RuRhNi$_2$Cu$_8$ (I4/mmm) | r2SCAN meta-GGA | E$_f$ 0.10 eV atom⁻¹
VRh3 (Pm-3m), +1.6% biaxial strain in the (111) plane | TPSS | density of electronic states g(E) within roughly 0.2 eV on either side of the Fermi level 0.614 states/eV per atom | average electron speed at the Fermi level 4.704 10⁵ m/s | strain-induced change in total energy 12.49 meV atom⁻¹ | mean in-plane stress σ$_∥$ (positive = tensile) 9.196 GPa
C8H4Br2O2 (C2/c) | SevenNet-0+D3(BJ) (machine-learned potential) | E$_f$ -0.12 eV atom⁻¹
Al3B4P5As2 (Imm2) | HSE06 hybrid DFT | calculated minimum direct band gap 0.585 eV
MgHg$_4$SSe$_4$ (R3m) | PET-OMat-S (machine-learned potential) | min. optical phonon freq. at Γ (imag. as negative) 17.90 cm-1
In2GaS (Cmcm) | r2SCAN meta-GGA | lattice parameter along the a axis 4.143 angstrom | b 21.48 angstrom | length of lattice vector c 4.040 angstrom | ρ$_{calc}$ 6.122 g cm⁻³ | average nearest-neighbor distance 2.745 angstrom | shortest S–neighbor distance in the first coordination shell 2.651 angstrom
Zr$_2$TaTe$_6$ (C2/m) | HSE06+D3(BJ) | calculated bandgap 0.00 eV
Nb5B6 (Cmmm), +1% biaxial strain in the (001) plane | DFT (PBEsol) | V/N 10.8 A^3/atom
ZrSeTe (P21/m) | vdW-DF-C09 | density of electronic states g(E) within roughly 0.4 eV on either side of the Fermi level 0.216 states/eV per atom
CoAl2TeO8 (Cmmm) | HSE06 hybrid DFT | largest local magnetic moment (spin contribution) 0.792 μB
AuGaS$_2$ (P4$_2$/m) | HSE06+BSE | binding energy of the lowest Q = 0 exciton 0.852 eV | E$_X$ (lowest bright state) 3.692 eV | refractive index at 589 nm including excitonic effects 2.244
La6InGe2 (P-62m) | PET-OMat-S (machine-learned potential) | E$_f$ -0.54 eV atom⁻¹